Simulation summary

| compound | system | functional | remark | Fe-I internuclear distance [Å] | distance from the iron centre to a ligand carbon atom [Å] | θ_min(C–Fe–C) [deg] | largest carbon–iron–carbon bond angle [deg] | smallest C–Fe–I bond angle [deg] | maximum C-Fe-I angle [deg] |
|---|---|---|---|---|---|---|---|---|---|
| gaseous FeI(CO)3⁺ | quintet, cation of: tricarbonyliodoiron | ωB97X-D3(BJ) | a ground state's spin is unsure | 2.422 | 2.145 | 101 | 128 | 102 | 110 |